DFT results

Formula  Space group  Method  Remark  Result
InYS₃  Ama2  r²SCAN+rVV10  elastically unstable  C11 88.0 GPa; C12 15.7 GPa; C13 26.1 GPa; C22 21.8 GPa; C23 8.8 GPa; C33 79.5 GPa
SnGa₄Zn₃Sr₂  P4̄m2  DFT-r2SCAN  -  Sn 5s electron count per atom (filled states) 1.3; Sn 5s-band center vs. EF (occupied states) -8.00 eV; Sn 5p electron count per atom (filled states) 2.9; Sn 5p-band center vs. EF (occupied states) -3.80 eV
Ga₂CuPtLa  P4/nmm  DFT-r2SCAN  -  average QTAIM atomic volume of La 21.6 Å3; average QTAIM atomic volume of Pt 25.4 Å3; average QTAIM atomic volume of Cu 16.7 Å3; average QTAIM atomic volume of Ga 15.8 Å3
AgTaWO6  P-31c  DFT-r2SCAN  -  O 2p electron count per atom (filled states) 4.8; band center ε_2p − E_VBM of occupied O states -3.95 eV
Mo₄Nb₅Hf  P4/mmm  DFT-r2SCAN  -  reflectance (λ = 450 nm) 58 %; reflectance (λ = 550 nm) 59 %; reflectance (λ = 633 nm) 59 %; reflectance (λ = 650 nm) 59 %
GaAu₆Sr  R3̄m  DFT-r2SCAN  -  Ga quadrupolar coupling magnitude 65.5 MHz; maximum gallium nuclear quadrupole resonance (NQR) frequency 32.8 MHz
ordered Na₀.₅Li₁.₅NpS₃  C2/m  r²SCAN shifted to the HSE06 gap  -  theoretical optical absorption onset relative to Eg 0.11 eV; direct absorption onset at α = 10 μm⁻¹ 2.97 eV; linear absorption coefficient (direct transitions, 589 nm) 0.045 per μm; ideal solar conversion efficiency of a 0.5 micron thick PV cell without phonon-assisted absorption 17.6 %
TiSe₃ (titanium triselenide)  P2₁/m  r²SCAN+rVV10  -  shear modulus of elasticity 22.8 GPa; Young modulus 57.1 GPa; Poisson's ratio ν 0.25; theoretical density 5.44 g/cm3; K 34.9 GPa; universal anisotropic index 2.8
AgSn2(PO4)3  R-3  DFT-r2SCAN  -  average Ag Bader charge 0.78 e; average Sn Bader charge 2.78 e; average P Bader charge 3.91 e; average O Bader charge -1.51 e
Rh₄Sr₃As₄  Pmmm  DFT-r2SCAN  -  CIE 1976 lightness 77; color coordinate a* -2; CIELAB b* 6; CIE 1976 a,b chroma 6
SnTiHfC  P3̄m1  DFT-r2SCAN  -  imaginary part of the interband dielectric function at 0.5 eV 35; imaginary part of the interband dielectric function at 0.75 eV 33; imaginary part of the interband dielectric function at 1 eV 22; imaginary part of the interband dielectric function at 1.25 eV 18; imaginary part of the interband dielectric function at 1.5 eV 18; imaginary part of the interband dielectric function at 2 eV 16
L12 Pb₃Pu  -  DFT-r2SCAN  -  net spin moment 0.00 Bohr magnetons per atom
CoTeSe₂  P2₁/m  r²SCAN+rVV10  -  theoretical band gap with SOC 0.00 eV
CrPrGe₃  P6₃/mmc  DFT-r2SCAN  -  maximum ρλ over the transport axes 104 ×10⁻¹⁶ Ω m²
Cu₂Pd₅Ca₂Ge  P4/mbm  DFT-r2SCAN  -  plasma energy 3.53 eV; square root of the mean-square Fermi velocity 4.96 ×10⁵ m/s; λ × ρ0 20.9 ×10⁻¹⁶ Ω m²; ωp,min 2.93 eV; Drude plasma energy (maximum over directions) 4.50 eV; figure of merit ρλ along the optimal transport axis 14.4 ×10⁻¹⁶ Ω m²
AlIrCoFe  F4̄3m  DFT-r2SCAN  -  average QTAIM atomic volume of Fe 10.0 Å3; average QTAIM atomic volume of Co 12.8 Å3; average QTAIM atomic volume of Ir 23.1 Å3; average QTAIM atomic volume of Al 4.8 Å3